Computed values

formula, case, functional, remark, result
low-density amorphous InGaZnO4 (5.24 g/cm³), "Zn atom (bonded to 4 O; to 3 O without the defect; 2.83 Å from the defect) at an O vacancy (charge +2; the missing O was bonded to 1 In, 1 Ga and 1 Zn; nearest metals Ga at 2.1 Å, In at 2.4 Å, Zn at 2.4 Å, Zn at 2.8 Å and In at 3.2 Å)", r2SCAN, such values missed their lab check; a learned potential made the glass, ⁶⁷Zn C_Q -32.6 MHz; quadrupole asymmetry parameter η 0.63
"amorphous multicomponent oxide with In, Ga and Zn cations in a mole ratio of 1:1:2", "Zn atom (bonded to 3 O; to 4 O without the defect; 2.62 Å from the defect) at an O vacancy holding one H (charge -1; as H on metal; the missing O was bonded to 1 Ga and 2 Zn; nearest metals Ga at 1.8 Å, Zn at 2.0 Å, Zn at 2.6 Å, Zn at 3.2 Å and Zn at 3.7 Å)", HSE06 on r2SCAN geometries, "such values missed their lab check; a learned potential made the glass; it may ionize in a larger cell; metals trap two of the electrons, and in HSE06 such forms are almost never as stable as charge +1; includes a lasting rearrangement of the glass", ⁶⁷Zn C_Q 48.8 MHz